DFT results

r2SCAN+rVV10 gives AgCl6Cs3Rb2 (space group C2/m) an electrons per atom (filled shells, Cl 3p) of 5.8 and a band centre from the valence band top (filled shells, Cl 3p) of -1.70 eV.
DFT (r2SCAN) gives NaCa2NpO6 (space group R3) a nearest neighbours (Np–O) of 2.01 Å, a nearest neighbours (Ca–O) of 2.30 Å and a nearest neighbours (Na–O) of 2.33 Å.
hybrid DFT (HSE06) predicts that AgAsO5V (space group C2/c) has a theoretical least direct gap of 1.84 eV.
DFT (r2SCAN) predicts that the 121Sb Mössbauer spectrum of Pt9SbY2 (space group P4/mmm) has an isomer shift against InSb (Sb) of 0.58 mm/s, a quadrupole coupling (Sb) of -0.21 mm/s, a field gradient Vzz (Sb) of 0.48 ×10²¹ V/m² and a field gradient's asymmetry (Sb) of 0.00.
DFT (r2SCAN) gives AsIrPd (space group P4/nmm) a states at Fermi level with spin-orbit coupling of 0.14 per eV per atom.
DFT (r2SCAN) gives Ag2F8InLa (space group P2/m) a mean Bader charge (Ag) of 0.81 e, a mean Bader charge (La) of 2.37 e, a mean Bader charge (In) of 2.22 e and a mean Bader charge (F) of -0.78 e.
DFT (r2SCAN) predicts that Y4PdPt2 (space group R-3m) has a states at the Fermi level of 0.74 per eV per atom.
r2SCAN+U+rVV10 gives I8Mn2PbRb (space group P-3) a site moments (Pb) of -0.03 μB and a site moments (Mn) of 4.44 μB.
r2SCAN shifted to the HSE06 gap gives Ca2O6PuSc (space group P2_1/c) a refractive index at 589 nm (at 19° from c) of 2.05, a refractive index at 589 nm (along b) of 2.08 and a refractive index at 589 nm (at 15° from a) of 2.08.
DFT (r2SCAN) predicts that Sc6Co5 (space group Immm) has a plasma frequency of 2.37 eV, a rms Fermi velocity of 3.02 ×10⁵ m/s, a resistivity times mean free path of 29.3 ×10⁻¹⁶ Ω m², a lowest plasma frequency of 1.67 eV, a highest plasma frequency of 2.84 eV and a resistivity times mean free path along best axis of 23.7 ×10⁻¹⁶ Ω m².
DFT (r2SCAN) predicts that Al2Pt3Ti3 (space group P6_3/mcm) has a volume of 15.8 Å³/atom.
DFT (r2SCAN) predicts that Be3Ni4Si (space group R-3m) has a states at the Fermi level per eV per atom of its element (Ni 3d) of 0.70 and a states at the Fermi level per eV per atom of its element (Si 3p) of 0.33.
DFT (r2SCAN) gives NiP4Ru3 (space group Pm) a shear modulus of 94.3 GPa, a Young's modulus of 245 GPa, a Poisson ratio of 0.30, a density of 7.59 g/cm³, a hydrostatic bulk modulus of 201 GPa and a universal anisotropy index of 0.25.
DFT (r2SCAN) gives Au4BaGa (space group C2/m) an electrons per atom (filled shells, Ba 5p) of 6.0, a band centre from the Fermi level (filled shells, Ba 5p) of -13.67 eV, an electrons per atom (filled shells, Au 5d) of 9.7, a band centre from the Fermi level (filled shells, Au 5d) of -4.48 eV, an electrons per atom (filled shells, Ga 4s) of 1.5 and a band centre from the Fermi level (filled shells, Ga 4s) of -6.36 eV.
r2SCAN+U gives LiO7P2W (space group P2_1) a hole mass (at 2° from the normal to the bc plane) of 11 m_e, a hole mass (along b) of 13 m_e and a hole mass (at 2° from c) of 26 m_e.
r2SCAN+U gives CrFO4S (space group P-1) a hole mass (along b) of 2.6 m_e and a hole mass (at 9° from a) of 31 m_e.
r2SCAN + spin-orbit coupling predicts that NaPaPdTe3 (space group Cmcm) has a valence spin splitting of 0.00 meV, a valence spin splitting coefficient α of 0.00 eV Å, a conduction spin splitting of 0.00 meV and a conduction spin splitting coefficient α of 0.00 eV Å.
DFT (r2SCAN) predicts that Pt4Sn3Y2Zn (space group P-4m2) has a permittivity at 633 nm (ε1) of -3.6 and a permittivity at 633 nm (ε2) of 11.
DFT (r2SCAN) predicts that PdPt4 (space group Immm) has an electrons per atom (filled shells, Pd 4d) of 9.2, a band centre from the Fermi level (filled shells, Pd 4d) of -2.83 eV, an electrons per atom (filled shells, Pt 5d) of 8.9 and a band centre from the Fermi level (filled shells, Pt 5d) of -3.34 eV.
r2SCAN+U predicts that Sr2ZrVO6 (space group P21/c) has an energy of formation of -3.29 eV/atom.
DFT (r2SCAN) predicts that La8RuRh5 (space group I-4) has a resistivity times mean free path along worst axis of 42.3 ×10⁻¹⁶ Ω m².
DFT (r2SCAN) gives As2NdPd2 (space group I4/mmm) a plasma frequency of 4.39 eV, a rms Fermi velocity of 6.86 ×10⁵ m/s, a resistivity times mean free path of 18.0 ×10⁻¹⁶ Ω m², a lowest plasma frequency of 4.09 eV, a highest plasma frequency of 4.94 eV and a resistivity times mean free path along best axis of 14.0 ×10⁻¹⁶ Ω m².
DFT (r2SCAN) gives InLaP2Pd5 (space group P4/mmm) a volume of 16.8 Å³/atom.
hybrid DFT (HSE06) predicts that Ra2YOsO6 (space group Fm-3m) has a theoretical band gap of 1.96 eV.